First-principles data

AlCu [P4/mmm], -2.25% uniaxial strain along [110]
functional: PBE
lowest optical phonon at the zone centre (negative if imaginary): 202.3 cm⁻¹

rhombohedral NaRbO8Br2 [R3m, #160]
functional: MACE-MPA-0+D3(BJ) (machine-learned potential)
lowest optical phonon at the zone centre (negative if imaginary): -126.2 cm⁻¹

rhombohedral BiSb [R3m, #160], +4.5% axial strain along [0001] at fixed cross-section
functional: PBEsol
lowest optical phonon at the zone centre (negative if imaginary): 96.12 cm⁻¹

L11 CuNi
functional: PBEsol
lowest optical phonon at the zone centre (negative if imaginary): 138.1 cm⁻¹

trigonal Hg2STe [P3m1, #156], +2% axial strain along [0001] at fixed cross-section
functional: PET-OMat-S (machine-learned potential)
lowest optical phonon at the zone centre (negative if imaginary): 22.68 cm⁻¹

Ag6GaSb [Pmm2]
functional: PET-OMAD-S (machine-learned potential)
lowest optical phonon at the zone centre (negative if imaginary): 56.87 cm⁻¹

orthorhombic W2NbTaSe8 [Cmmm, #65]
functional: PET-OMAD-S (machine-learned potential)
lowest optical phonon at the zone centre (negative if imaginary): 15.40 cm⁻¹

trigonal SiGe [P3m1, #156], under an applied pressure of 4 GPa
functional: MACE-MPA-0 (machine-learned potential)
lowest optical phonon at the zone centre (negative if imaginary): 60.74 cm⁻¹

hexagonal Al3Nb3C5 [P6_3/mmc, #194]
functional: SevenNet-0 (machine-learned potential)
lowest optical phonon at the zone centre (negative if imaginary): 41.11 cm⁻¹

monoclinic NaRbH2O2 [Pm, #6], +3% (001) biaxial strain
functional: PBE
lowest optical phonon at the zone centre (negative if imaginary): 25.12 cm⁻¹

TiGe2O6 [C2]
functional: r2SCAN
lowest optical phonon at the zone centre (negative if imaginary): 97.49 cm⁻¹

monoclinic AlGaInP3 [Cm, #8], -4.5% [010] uniaxial strain
functional: PBE
lowest optical phonon at the zone centre (negative if imaginary): 78.11 cm⁻¹